[r2SCAN+D3(BJ)-ATM] Na2LiAlH6 (space group Fm-3m): highest zone-centre vibration of the computed cell = 1729 cm⁻¹
[HSE06] tetragonal W2GeP (space group P4mm): bulk modulus = 244 GPa
[vdW-DF2] monoclinic V4Se3S5 (space group Cm): net moment = 0.33 μB/atom
[HSE06] tetragonal strontium palladium germanide SrPdGe3 (space group I4mm), at 5 GPa: calculated band gap = 0.00 eV; vs expt.: SrPdGe3 (BaNiSn3 type, I4mm) at ambient pressure: band gap = 0 eV (a metal, no gap)
[r2SCAN] rhombohedral indium aluminum nitride InAlN2 (space group R3m), +1.5% biaxial strain parallel to (10-10): strain normal to the (10-10) plane = -1.105 %
[PBEsol] trigonal intermetallic Ti2Os (space group P-3m1): density of states within about 0.2 eV of the Fermi level = 0.963 states/eV per atom, spin polarisation near the Fermi level = -0.08 %, shear modulus (Hill average) = 76.97 GPa, Young's modulus (Hill average) = 205.0 GPa, elastic constant C11 = 304.7 GPa, elastic constant C12 = 159.5 GPa
[PBEsol] Ba4AsBr2Cl3 (space group Imm2): bulk modulus = 23 GPa
[N12] tetragonal intermetallic PtNi4 (space group I4/m), -4.5% [110] uniaxial strain: net moment = 0.53 μB/atom
[CHGNet 0.3.0 (machine-learned potential)] Ta2NiIrPt2Zn2 (space group C222), +0.8% biaxial strain in the (001) plane (remark: without LO-TO splitting): top optical phonon = 157 cm-1
[MS2] tetragonal lanthanum cobalt boride LaCo2B2 (space group I4/mmm), -3% biaxial strain parallel to (001): density of states within about 0.2 eV of the Fermi level = 0.464 states/eV per atom
[r2SCAN] tetragonal beryllium chloride BeCl2 (space group I-42d): lattice constant a = 5.271 Å, lattice constant c = 8.962 Å, density = 2.132 g/cm³, mean distance to the nearest neighbour = 2.036 Å; vs expt.: BeCl2 (phase not stated): density = 1.9 g/cm³ (specific gravity)
[SevenNet-l3i5 (machine-learned potential)] cubic intermetallic TiNbMoRu (space group F-43m): energy of formation = -0.36 eV/atom
[r2SCAN] Rb2CP2 (space group C2/m): static permittivity = 6.6
[EAM (force field)] hexagonal intermetallic TiAgAl (space group P63/mmc) (remark: doubtful: it relaxed to a cell whose proportions differ from the given one's by over 8%): shear modulus (Hill average) = 24.84 GPa, Young's modulus (Hill average) = 68.69 GPa, elastic constant C11 = 143.3 GPa, elastic constant C12 = 84.20 GPa, elastic constant C13 = 59.45 GPa, elastic constant C33 = 185.1 GPa
[AM05] monoclinic Na2CaSiSTe3 (space group Cm): volume = 28.1 Å³/atom
[PET-OMat-S (machine-learned potential)] orthorhombic yttrium nickel germanide YNi2Ge2 (space group Fmmm): volume = 16.2 Å³/atom
[PBEsol] trigonal strontium lanthanum copper antimonide SrLaCu2Sb2 (space group P-3m1): resistivity times mean free path, ρλ (in the basal plane) = 23.23 10⁻¹⁶ Ω m², resistivity times mean free path, ρλ (along c) = 124.3 10⁻¹⁶ Ω m², Poisson's ratio (Hill average) = 0.248, longitudinal speed of sound in a polycrystal = 4.190 km/s, transverse speed of sound in a polycrystal = 2.424 km/s, elastic Debye temperature = 275.6 K
[PET-OMat-S (machine-learned potential)] tetragonal B2AsN (space group P-4m2): lowest optical phonon at the zone centre (negative if imaginary) = 306.7 cm⁻¹
[HISS] monoclinic intermetallic Ir2Hg5 (space group C2/m): density of states within about 0.2 eV of the Fermi level = 0.296 states/eV per atom
[LDA] triclinic Ba3As2P4N8O6 (space group P-1), +2.4% strain along the [001] axis, no transverse cell relaxation: calculated smallest direct gap = 3.545 eV
[mBJ] hexagonal lithium strontium phosphide LiSrP (space group P-6m2), +2.4% biaxial strain in (11-20), no Poisson relaxation: calculated smallest direct gap = 1.851 eV
[HISS] orthorhombic tridymite (SiO2) (space group C2221), -1% biaxial strain in the (100) plane: calculated band gap = 8.46 eV; vs expt.: unstrained SiO2 (amorphous, fused silica): band gap = 9.0 eV (298 K)
[r2SCAN] Mg3HgTe4 (space group Pm): lowest optical phonon at the zone centre (negative if imaginary) = 24.66 cm⁻¹
[SG4] Bi2O2Te (space group I4/mmm): volume = 19.7 Å³/atom
[r2SCAN] orthorhombic intermetallic Hf2TiRu3Al6 (space group Imm2): highest zone-centre vibration of the computed cell = 385.9 cm⁻¹, energy of mixing from TiRuAl2 and HfRuAl2 in the F-43m structure = -1.061 meV/atom
[r2SCAN+SOC] NbMoCN (space group P-6m2): density of states within about 0.2 eV of the Fermi level = 0.316 states/eV per atom
[PBEsol] Hg4Se3S (space group Amm2), at 1 GPa: volume = 28.9 Å³/atom
[PET-OMat-S (machine-learned potential)] tetragonal AlInNi2Pd2Ti2 (space group P-4m2): shear modulus (Hill average) = 38.02 GPa, Young's modulus (Hill average) = 105.0 GPa, elastic constant C11 = 216.4 GPa, elastic constant C12 = 85.36 GPa, elastic constant C13 = 138.2 GPa, elastic constant C33 = 166.4 GPa
[HSEsol+SOC] monoclinic intermetallic Sr2MgAlIn2 (space group Cm), +2.25% strain along the [010] axis, no transverse cell relaxation: density of states within about 0.2 eV of the Fermi level = 0.347 states/eV per atom, energy relative to the unstrained cell = 3.751 meV/atom, uniaxial stress, positive in tension = 1.714 GPa
[HSE06] monoclinic Nb6C2ON3 (space group Cm), -1.2% biaxial strain parallel to (001): volume = 11.3 Å³/atom
[PBEsol] tetragonal intermetallic AuCu4 (space group I4/mmm): volume = 12.5 Å³/atom
[r2SCAN+D3(BJ)] monoclinic C2HgN2Se2 (space group P21/c): volume = 21.2 Å³/atom